{"formula": "MnPdO4", "sg": "C2/m", "xc": "rVV10", "remark": "not the ground state", "largest local spin magnetic moment μ_spin [Bohr magnetons]": 2.588}
{"formula": "(110)-oriented cubic Bi2Ni surface", "sg": "Pa-3", "case": "9.2 Å thick film", "xc": "MACE-MPA-0 (machine-learned potential)", "surface energy σ [J/m2]": 0.36}
{"formula": "Ti2WMoSe8", "sg": "Imm2", "xc": "GFN1-xTB (tight binding)", "DOS near EF (about ±0.4 eV) [states/eV per atom]": 0.597}
{"formula": "(11-20)-oriented rhombohedral Co2FeNi surface", "sg": "R3m", "case": "3.7 Å thick film", "xc": "DFT-PBEsol", "surface energy σ [J/m2]": 2.78}
{"formula": "hexagonal CuRh3", "sg": "P-6m2", "xc": "DFT-PBEsol", "V/N [Å³/atom]": 13.1}
{"formula": "(100)-oriented monoclinic Ni3O6Tl surface", "sg": "C2/m", "case": "9.4 Å thick film", "xc": "DFT-PBEsol", "mean nearest-neighbour distance [Å]": 1.916, "height difference between the highest and lowest nuclei in the film [Å]": 9.248, "closest atom–atom distance [Å]": 1.786}
{"formula": "tetragonal AuPtRhTi", "sg": "I-4m2", "xc": "rMS-RPBEl", "DOS near EF (about ±0.4 eV) [states/eV per atom]": 0.576}
{"formula": "cubic CoHfInNi", "sg": "F-43m", "xc": "AM05", "DOS near EF (about ±0.2 eV) [states/eV per atom]": 0.839, "avg. Fermi velocity vF [10⁵ m/s]": 3.220, "largest local spin magnetic moment μ_spin [Bohr magnetons]": 0.000}
{"formula": "(110)-oriented tetragonal Hf5Zn3 surface", "sg": "P4/mmm", "case": "4.5 Å thick film", "xc": "hybrid DFT (HSE06)", "calculated energy gap [eV]": 0.00}
{"formula": "rhombohedral Al4CoIrNi2", "sg": "R-3m", "case": "Ru_Ir center, 1-in-4 replacement", "xc": "DFT-PBEsol", "substitutional energy [eV]": 0.40}
{"formula": "trigonal N2NbTa", "sg": "P3m1", "xc": "r2SCAN-L", "DOS near EF (about ±0.4 eV) [states/eV per atom]": 0.193}
{"formula": "hexagonal Hf4InMgN2", "sg": "P-6m2", "case": "Hf_In⁰ center, 32 atoms/cell", "xc": "DFT (r2SCAN)", "average nearest-neighbor outward relaxation at the defect site [Å]": 0.011, "greatest distance moved by any host atom [Å]": 0.055}
{"formula": "AgC2N2H4S", "sg": "P-1", "case": "Cd substituting for Ag, 1 in 6", "xc": "r2SCAN-L", "total spin moment per cell [Bohr magnetons]": 0.999, "largest local spin magnetic moment μ_spin [Bohr magnetons]": 0.260}
{"formula": "tetragonal AgBa4Mg3", "sg": "P4/mmm", "xc": "DFT-PBEsol", "calculated energy gap [eV]": 0.00}
{"formula": "(110)-oriented tetragonal AlInPd2 surface", "sg": "P4/mmm", "case": "4.3 Å thick film", "xc": "hybrid DFT (HSE06)", "remark": "doubtful", "DOS near EF (about ±0.2 eV) [states/eV per atom]": 0.445}
{"formula": "(001)-oriented antiferroelectric CNNa surface", "case": "14.6 Å thick film", "xc": "hybrid DFT (HSE06)", "E_vac − E_CBM [eV]": 2.07}
{"formula": "(100)-oriented monoclinic CoSc5 surface", "sg": "C2/m", "case": "5.1 Å thick film", "xc": "DFT (r2SCAN)", "workfunction [eV]": 3.44}
{"formula": "AlSiCN", "sg": "P3m1", "case": "(11-20) surface, 10.8 Å film", "xc": "HSEsol", "remark": "doubtful: it includes the strain energy of another functional's geometry", "surface energy σ [J/m2]": 2.77}
{"formula": "rhombohedral As4Ga4In3P3", "sg": "R3m", "xc": "DFT (r2SCAN)", "a [Å]": 4.073, "c [Å]": 70.24}
{"formula": "orthorhombic BrClO2Sc2", "sg": "Pmm2", "xc": "SevenNet-0+D3(BJ) (machine-learned potential)", "V/N [Å³/atom]": 19.0}
{"formula": "Cs2YbCl4", "sg": "I4/mmm", "xc": "DFT (LDA)", "calculated energy gap [eV]": 0.33}
{"formula": "monoclinic Cr7Se8", "sg": "C2/m", "case": "S_Se center (site 1 of 3), 1-in-16 replacement", "xc": "DFT-PBEsol", "substitutional energy [eV]": -0.45}
{"formula": "MoW", "case": "(100) slab, thickness ≈ 8 Å, Nb substituted for the outermost Mo", "xc": "hybrid DFT (HSE06)", "calculated energy gap [eV]": 0.00}
{"formula": "tetragonal Co2PtTi", "sg": "P4/mmm", "xc": "DFT (r2SCAN)", "remark": "doubtful: a missing or small moment may come from starting with too little spin, or none", "DOS near EF (about ±0.4 eV) [states/eV per atom]": 0.785}
{"formula": "PoSbI", "sg": "C2/m", "xc": "rVV10", "calculated largest Eg near the Fermi energy [eV]": 0.344, "calculated energy gap between occupied and unoccupied states [eV]": 0.344}
{"formula": "orthorhombic AsMoP3Ta3", "sg": "Amm2", "case": "V_Ta⁰ center (next to 2 As and 4 P), 24 atoms/cell", "xc": "DFT (r2SCAN)", "average nearest-neighbor outward relaxation at the defect site [Å]": -0.029, "greatest distance moved by any host atom [Å]": 0.087}
{"formula": "BiSb3S2Se4", "sg": "Pm", "xc": "rVV10", "me* [mₑ]": 0.23}
{"formula": "monoclinic Ag2HgSe2SnTe2", "sg": "C2", "case": "Cd_Ag center, 1-in-8 replacement", "xc": "PET-OMat-S (machine-learned potential)", "substitutional energy [eV]": -0.61}
{"formula": "tetragonal SiTa2", "sg": "I4/mcm", "case": "Ga_Ta center, 1-in-16 replacement", "xc": "DFT-PBEsol", "DOS near EF (about ±0.4 eV) [states/eV per atom]": 0.558}
{"formula": "VPd", "sg": "P4/nmm", "case": "(100) surface, 13.8 Å film", "xc": "DFT (r2SCAN)", "remark": "doubtful: a missing or small moment may come from starting with too little spin, or none", "surface energy σ [J/m2]": 2.22}
{"formula": "(100)-oriented tetragonal CaGaPt2Sn surface", "sg": "P4/nmm", "case": "8.5 Å thick film", "xc": "r2SCAN+SOC", "workfunction [eV]": 4.00}
{"formula": "orthorhombic Ga6HfTi5", "sg": "Immm", "xc": "SevenNet-0 (machine-learned potential)", "E_form [eV per atom]": -0.52}